At the harmonic transition-state theory on optB88-vdW//rev-vdW-DF2 level, the elementary step TiF₄* + SiI₃* → TiF₃* + SiFI₃* on Si-terminated C54-TiSi₂(111) (remark: the same calculation in rev-vdW-DF2 missed its lab check on barriers; DFT didn't follow the whole path; further bonds break past the saddle) shows a log10(kf/s⁻¹) at 200 °C, per site at unit coverages of 3.5, a log10(kf/s⁻¹) at 300 °C, per site at unit coverages of 4.9, a log10(kf/s⁻¹) at 400 °C, per site at unit coverages of 5.9 and a log10 of the reverse rate constant in s⁻¹ at 300 °C, per site at unit coverages of 10.2.
At the harmonic transition-state theory on optB88-vdW//rev-vdW-DF2 level, RhCl(CO)₂* + Si* → Rh(CO)₂* + SiCl* on Rh(211) (remark: the same calculation in rev-vdW-DF2 missed its lab check on barriers; the barrier may be too low, as DFT didn't follow the whole path; a much lower path may exist) shows a log10(kf/s⁻¹) at 200 °C, per site at unit coverages of -3.0, a log10(kf/s⁻¹) at 300 °C, per site at unit coverages of -0.3, a log10(kf/s⁻¹) at 400 °C, per site at unit coverages of 1.6 and a log10 of the reverse rate constant in s⁻¹ at 300 °C, per site at unit coverages of -1.2.
According to harmonic transition-state theory on RPBE//rev-vdW-DF2, the elementary step CHCHCHCHCCHC* + * → CHCCHCHCCHC* + H* on Ru(101̄1) (remark: close to its periodic image, so may depend on the cell's size) has a lg(k_fwd/s⁻¹) at 200 °C of 9.8, a lg(k_fwd/s⁻¹) at 300 °C of 10.3, a lg(k_fwd/s⁻¹) at 400 °C of 10.7 and a log10 of the reverse rate constant in s⁻¹ at 300 °C, per site at unit coverages of 5.6.
According to harmonic transition-state theory on rev-vdW-DF2, the reaction chain-C6* → CCCC* + C2* on Si-terminated IrSi(011) (axes b < a < c) (chain-C6: a chain of bare carbon atoms) (remark: this method missed its lab check on barriers) has a lg(k_fwd/s⁻¹) at 200 °C of -4.6, a lg(k_fwd/s⁻¹) at 300 °C of -1.6, a lg(k_fwd/s⁻¹) at 400 °C of 0.6 and a log10 of the reverse rate constant in s⁻¹ at 300 °C, per site at unit coverages of 3.2.
At the harmonic transition-state theory on r²SCAN+rVV10//rev-vdW-DF2 level, the SiH_ads → H_ads + Si_ads step on the Si-terminated Mo₅Si₃(110) surface (remark: the same calculation in rev-vdW-DF2 missed its lab check on barriers) shows a lg(k_fwd/s⁻¹) at 200 °C of 9.2, a lg(k_fwd/s⁻¹) at 300 °C of 9.9, a lg(k_fwd/s⁻¹) at 400 °C of 10.4 and a log10 of the reverse rate constant in s⁻¹ at 300 °C, per site at unit coverages of 9.9.
According to harmonic transition-state theory on optB88-vdW//rev-vdW-DF2, the reaction H2* → 2 H* on Ni/Si-terminated NiSi(111) precovered with 5.2 H per nm² (slab area 1.16 × 10⁻¹⁴ cm² per cell) (remark: the same calculation in rev-vdW-DF2 missed its lab check on clean surfaces' barriers; the layer rearranges into a higher form than its reference, and a lower one may exist; the search may have missed a lower arrangement of the layer) has a lg(k_fwd/s⁻¹) at 200 °C of 7.0, a lg(k_fwd/s⁻¹) at 300 °C of 8.1, a lg(k_fwd/s⁻¹) at 400 °C of 8.9, a log10 of the reverse rate constant in s⁻¹ at 300 °C, per site at unit coverages of 8.4 and a log10 of the reactive sticking coefficient at 300 °C, neglecting site blocking by the layer of -7.1.
At the harmonic transition-state theory on optB88-vdW//rev-vdW-DF2 level, CH₃CH₂CHC(ads) → CH₃CHCHC(ads) + H(ads) on Al₃Sc(111) with mixed Al/Sc termination (remark: the same calculation in rev-vdW-DF2 missed its lab check on barriers) shows a lg(k_fwd/s⁻¹) at 200 °C of 6.9, a lg(k_fwd/s⁻¹) at 300 °C of 7.9, a lg(k_fwd/s⁻¹) at 400 °C of 8.5 and a log10 of the reverse rate constant in s⁻¹ at 300 °C, per site at unit coverages of 8.6.
According to harmonic transition-state theory on r²SCAN+rVV10//rev-vdW-DF2, the reaction N(CH3)2* + H2O* → HN(CH3)2* + OH* on Mo(110) (remark: the same calculation in rev-vdW-DF2 missed its lab check on barriers) has a log10(kf/s⁻¹) at 200 °C, per site at unit coverages of 7.3, a log10(kf/s⁻¹) at 300 °C, per site at unit coverages of 8.2, a log10(kf/s⁻¹) at 400 °C, per site at unit coverages of 8.8 and a log10 of the reverse rate constant in s⁻¹ at 300 °C, per site at unit coverages of 3.1.
According to harmonic transition-state theory on optB88-vdW//rev-vdW-DF2, the reaction CHCHCH2O* + O* → CCHCH2O* + OH* on Co(0001) (remark: the same calculation in rev-vdW-DF2 missed its lab check on barriers) has a log10(kf/s⁻¹) at 200 °C, per site at unit coverages of 3.4, a log10(kf/s⁻¹) at 300 °C, per site at unit coverages of 5.1, a log10(kf/s⁻¹) at 400 °C, per site at unit coverages of 6.3 and a log10 of the reverse rate constant in s⁻¹ at 300 °C, per site at unit coverages of 5.1.
According to harmonic transition-state theory on optB88-vdW//rev-vdW-DF2, decomposition of adsorbed CHOH to adsorbed CH and adsorbed OH on Al/Ni-terminated NiAl(110) (remark: the same calculation in rev-vdW-DF2 missed its lab check on barriers) has a lg(k_fwd/s⁻¹) at 200 °C of 10.6, a lg(k_fwd/s⁻¹) at 300 °C of 11.1, a lg(k_fwd/s⁻¹) at 400 °C of 11.5 and a log10 of the reverse rate constant in s⁻¹ at 300 °C, per site at unit coverages of -0.8.
According to harmonic transition-state theory on r²SCAN+rVV10//rev-vdW-DF2, SiClCH₃* → SiCH₃* + Cl* on the Si-terminated NbSi₂(101̄2) surface (remark: the same calculation in rev-vdW-DF2 missed its lab check on barriers; only an estimate, as no saddle converged) has a lg(k_fwd/s⁻¹) at 200 °C of 9.7, a lg(k_fwd/s⁻¹) at 300 °C of 10.2, a lg(k_fwd/s⁻¹) at 400 °C of 10.6 and a log10 of the reverse rate constant in s⁻¹ at 300 °C, per site at unit coverages of 2.6.
At the harmonic transition-state theory on rev-vdW-DF2 level, the reaction SiH2Br* → SiH2* + Br* on Mo/Si-terminated tetragonal MoSi2(110) (remark: this method missed its lab check on barriers) shows a lg(k_fwd/s⁻¹) at 200 °C of 11.4, a lg(k_fwd/s⁻¹) at 300 °C of 11.7, a lg(k_fwd/s⁻¹) at 400 °C of 11.8 and a log10 of the reverse rate constant in s⁻¹ at 300 °C, per site at unit coverages of 7.4.
According to harmonic transition-state theory on r²SCAN+rVV10//rev-vdW-DF2, the elementary step MoNBr₃* → MoBr₃* + N* over Mo/N-terminated β-Mo₂N(001) (remark: the same calculation in rev-vdW-DF2 missed its lab check on barriers; the barrier may be far too high, as the path may not begin at the reactant's lowest pose; a reactant or product has no intact minimum) has a lg(k_fwd/s⁻¹) at 200 °C of -2.8, a lg(k_fwd/s⁻¹) at 300 °C of 0.0 and a lg(k_fwd/s⁻¹) at 400 °C of 2.0.
At the harmonic transition-state theory on optB88-vdW//rev-vdW-DF2 level, the reaction Ru(tmm)(CO)3* → Ru(tmm)(CO)2* + CO* on Al-terminated RuAl(100) (tmm: trimethylenemethane) (remark: the same calculation in rev-vdW-DF2 missed its lab check on barriers; DFT didn't follow the whole path) shows a lg(k_fwd/s⁻¹) at 200 °C of 7.5, a lg(k_fwd/s⁻¹) at 300 °C of 8.2, a lg(k_fwd/s⁻¹) at 400 °C of 8.8 and a log₁₀ of the surface reaction probability per collision from the gas phase at 300 °C of 0.0.
At the harmonic transition-state theory on optB88-vdW//rev-vdW-DF2 level, TiNCl₂* decomposition to TiCl₂* + N* on the mixed N–Ti termination of TiN(100) (remark: the same calculation in rev-vdW-DF2 missed its lab check on barriers) shows a lg(k_fwd/s⁻¹) at 200 °C of -18.2, a lg(k_fwd/s⁻¹) at 300 °C of -12.7, a lg(k_fwd/s⁻¹) at 400 °C of -8.9 and a log10 of the reverse rate constant in s⁻¹ at 300 °C, per site at unit coverages of 11.2.
At the harmonic transition-state theory on r²SCAN+rVV10//rev-vdW-DF2 level, the reaction Al(CH3CH(CH3)O)(N(CH3)2)2* → Al(N(CH3)2)2* + CH3CH(CH3)O* on Al-terminated γ-TiAl(110) (remark: the same calculation in rev-vdW-DF2 missed its lab check on barriers; the slab's lower magnetic state isn't used) shows a lg(k_fwd/s⁻¹) at 200 °C of 4.6, a lg(k_fwd/s⁻¹) at 300 °C of 6.2, a lg(k_fwd/s⁻¹) at 400 °C of 7.3, a log10 of the reverse rate constant in s⁻¹ at 300 °C, per site at unit coverages of 5.6 and a log₁₀ of the surface reaction probability per collision from the gas phase at 300 °C of 0.0.
According to harmonic transition-state theory on r²SCAN+rVV10//rev-vdW-DF2, the P2_ad → 2 P_ad step on the Si-terminated (112) slab of tetragonal WSi₂ (remark: the same calculation in rev-vdW-DF2 missed its lab check on barriers; the surface itself rearranges) has a lg(k_fwd/s⁻¹) at 200 °C of 8.2, a lg(k_fwd/s⁻¹) at 300 °C of 9.0, a lg(k_fwd/s⁻¹) at 400 °C of 9.6 and a log10 of the reverse rate constant in s⁻¹ at 300 °C, per site at unit coverages of 6.3.
At the harmonic transition-state theory on rev-vdW-DF2 level, the reaction Hf(N(CH3)2)3N* → Hf(N(CH3)2)3* + N* on Hf/N-terminated HfN(100) (remark: this method missed its lab check on barriers; the program warned about an electronic state) shows a lg(k_fwd/s⁻¹) at 200 °C of -18.7, a lg(k_fwd/s⁻¹) at 300 °C of -13.3, a lg(k_fwd/s⁻¹) at 400 °C of -9.5 and a log10 of the reverse rate constant in s⁻¹ at 300 °C, per site at unit coverages of 9.8.
At the harmonic transition-state theory on rev-vdW-DF2 level, Rh(CH₂CHCH₂)(CO)₂(ads) → Rh(CH₂CHCH)(CO)₂(ads) + H(ads) on RhAl(110) with mixed Al/Rh termination (remark: this method missed its lab check on barriers) shows a lg(k_fwd/s⁻¹) at 200 °C of 3.2, a lg(k_fwd/s⁻¹) at 300 °C of 4.9, a lg(k_fwd/s⁻¹) at 400 °C of 6.2, a log10 of the reverse rate constant in s⁻¹ at 300 °C, per site at unit coverages of 4.0 and a log₁₀ of the surface reaction probability per collision from the gas phase at 300 °C of 0.0.
At the harmonic transition-state theory on rev-vdW-DF2 level, the elementary step CF₃C(O)CC(O)O* + * → CF₂C(O)CC(O)O* + F* on Cu(111) (remark: this method missed its lab check on barriers) shows a lg(k_fwd/s⁻¹) at 200 °C of 4.4, a lg(k_fwd/s⁻¹) at 300 °C of 6.0, a lg(k_fwd/s⁻¹) at 400 °C of 7.0 and a log10 of the reverse rate constant in s⁻¹ at 300 °C, per site at unit coverages of 10.9.
At the harmonic transition-state theory on rev-vdW-DF2 level, the reaction CHCHCC* → C2H2* + C2* on Si-terminated CoSi2(111) (remark: this method missed its lab check on barriers) shows a lg(k_fwd/s⁻¹) at 200 °C of 2.5, a lg(k_fwd/s⁻¹) at 300 °C of 4.3, a lg(k_fwd/s⁻¹) at 400 °C of 5.6 and a log10 of the reverse rate constant in s⁻¹ at 300 °C, per site at unit coverages of 5.2.
At the harmonic transition-state theory on rev-vdW-DF2 level, the reaction Ti(CH3NCH2)(N(CH3)2)* → Ti(N(CH3)2)* + CH3NCH2* on Si-terminated TiSi(210) (axes b < c < a) (remark: this method missed its lab check on barriers; the saddle has no imaginary mode on a rigid slab) shows a lg(k_fwd/s⁻¹) at 200 °C of -1.3, a lg(k_fwd/s⁻¹) at 300 °C of 1.2, a lg(k_fwd/s⁻¹) at 400 °C of 3.0 and a log10 of the reverse rate constant in s⁻¹ at 300 °C, per site at unit coverages of 10.0.
At the harmonic transition-state theory on RPBE//rev-vdW-DF2 level, the reaction Ta(NH2)(Cp)* → Ta(Cp)* + NH2* on N-terminated ε-TaN(10-11) shows a lg(k_fwd/s⁻¹) at 200 °C of 9.8, a lg(k_fwd/s⁻¹) at 300 °C of 10.4, a lg(k_fwd/s⁻¹) at 400 °C of 10.9 and a log10 of the reverse rate constant in s⁻¹ at 300 °C, per site at unit coverages of 5.5.
According to harmonic transition-state theory on rev-vdW-DF2, the reaction CH3C(O)CHC(CH2)O* → CH3C(O)CHCCH2* + O* on Si-terminated NiSi2(111) (remark: this method missed its lab check on barriers; the surface itself rearranges) has a lg(k_fwd/s⁻¹) at 200 °C of 6.1, a lg(k_fwd/s⁻¹) at 300 °C of 7.2, a lg(k_fwd/s⁻¹) at 400 °C of 8.0 and a log10 of the reverse rate constant in s⁻¹ at 300 °C, per site at unit coverages of 7.2.